First-principles data

At the r2SCAN+rVV10 level, Zn₂CrS₄ (#12) shows a magnetic moment of 0.00 Bohr magnetons per atom.

At the r2SCAN+U+rVV10 level, CoSnNbO6 (P21) shows a magnetic moment of 0.00 Bohr magnetons per atom.

According to r2SCAN+U, Mo5O14 (P2/m) has a magnetic moment of 0.00 Bohr magnetons per atom.

At the r2SCAN meta-GGA level, the (116) YMn₂Si₂ surface (#139) shows a γ_surf of 1.70 J m⁻².

According to r2SCAN meta-GGA, Mn₄Pt₂Zn₂C (#123) has a crystal density of 10.10 g cm⁻³, an E_hull (compound itself excluded from the hull) of 109 meV per atom, a crystal binding energy relative to isolated atoms of 4.19 eV/atom and a density of states at the Fermi energy of 0.33 per eV per atom.

According to r2SCAN+rVV10, PmP₂O₆Br (#12) (remark: 4f levels left out) has a theoretical direct band gap of 4.69 eV.

According to r2SCAN+U, B1 manganese monoxide has a formation energy from the elements of -1.97 eV/atom. When MnO (Fm-3m) is measured, the formation enthalpy is -385 kJ/mol (cubic, 298 K).

At the r2SCAN+rVV10 level, HoMnPS (#186) shows a volume per atom of 21.6 Å3/atom.

At the r2SCAN meta-GGA level, VTlH (P21/m) shows a volume per atom of 15.3 Å3/atom.

At the GW (G0W0 from r2SCAN) level, alpha-tungstic oxide (#130) (start: r²SCAN) shows a theoretical band gap Eg of 2.45 eV. Measurements on WO3 (P21/c) find a band gap of 2.6 eV.

According to r2SCAN meta-GGA, Ru₂WO₆ (#14) (remark: the magnetic order is undecided) has a maximum local magnetic moment of 0.65 Bohr magnetons, a saturation magnetic polarisation Js of 0.00 T, a magnitude of the spin polarization at the Fermi level of 0.00 % and an energy of the lowest non-ferromagnetic order relative to the ferromagnetic state of -1 meV per magnetic atom.

At the a fit to the RPA's screening (on r2SCAN's bands) level, AgPS₄ (#2) shows a range-separation parameter of 1.17 Å⁻¹.

According to r2SCAN+rVV10, Sc₄Se₅ (#139) has a formation energy from the elements of -1.82 eV/atom.

According to r2SCAN meta-GGA, FeNi4GeTe2 (R3m) has a volume per atom of 17.4 Å3/atom.

According to r2SCAN meta-GGA, Fe4Ni2Pt (Cmmm) has a crystal density of 10.47 g cm⁻³, an E_hull (compound itself excluded from the hull) of 21 meV per atom, a crystal binding energy relative to isolated atoms of 4.96 eV/atom and a density of states at the Fermi energy of 0.65 per eV per atom.

At the r2SCAN+rVV10 level, Bi₂IrVTe₆ (#31) shows a formation energy from the elements of -0.29 eV/atom.

At the r2SCAN meta-GGA level, TaNb₃N₆ (#26) shows a formation energy from the elements of -1.16 eV/atom.

At the a learned potential, on a structure that the potential relaxed and DFT didn't level, Mg₆Mn₂Al₅ (#12) shows an equilibrium volume V0 from ML force field relaxation only (no DFT relaxation) of 17.97 Å3/atom, a MLFF formation energy E_form of the MLFF-optimised structure without DFT re-optimisation of -0.078 eV/atom and an energy relative to competing phases from a machine-learning potential, on a geometry optimized with the potential but not with DFT of 53 meV per atom.

According to HSE06 hybrid DFT, copper(I) ferrite (CuFeO₂) (#154) has a theoretical direct band gap of 2.05 eV, a crystal density of 4.53 g cm⁻³ and an E_hull (compound itself excluded from the hull) of 116 meV per atom. When CuFeO2 (delafossite, R-3m) is measured, the density is 5.41 g/cm³.

At the r2SCAN+U level, ZnFeInO4 (P2/m) shows a maximum local magnetic moment of 3.84 Bohr magnetons, a saturation magnetic polarisation Js of 0.00 T and an energy of the lowest non-ferromagnetic order relative to the ferromagnetic state of -114 meV per magnetic atom.

According to r2SCAN meta-GGA, MgTi₂O₄ (#227) (spin polarization neglected) has a crystal density of 4.05 g cm⁻³, a crystal binding energy relative to isolated atoms of 6.28 eV/atom and a density of states at the Fermi energy of 0.631 per eV per atom. Experimentally, MgTi2O4 (spinel, Fd-3m) has a density of 4.05 g/cm³ (pycnometry).

According to PBEsol+DMFT at 600 K with a fixed double counting, CoPdGa2 (Fm-3m) (double counting: fixed, bands: pbesol, kelvin: 600) has a magnetic-ion share of the DMFT DOS at the gap edge where that share is smaller (0 if gapless or if a wide band sets the gap) of 0.00 %.

According to DFT (PBEsol), the (100) half-Heusler MgCuSb surface (#216) has a WF of 4.06 eV.

At the r2SCAN+U level, cobalt metaborate (CoB₂O₄) (#15) shows a formation energy from the elements of -2.27 eV/atom.